Computed values

At the r2SCAN meta-GGA level, the 17 O atoms (those within 4 Å of the defect) at an O vacancy holding two H (charge 0; as two H on metals; the missing O was bonded to 1 In, 1 Ga and 2 Zn; nearest metals Ga at 1.9 Å, Zn at 2.1 Å, Zn at 3.1 Å, In at 3.3 Å and In at 3.4 Å) in amorphous InGaZnO4 (cooled at 270 K/ps) (remark: not checked against measurements; a learned potential made the glass; includes a lasting rearrangement of the glass) shows a mean initial-state O 1s core-level shift (CLS) in binding energy vs. the same atoms without the defect of -0.05 eV.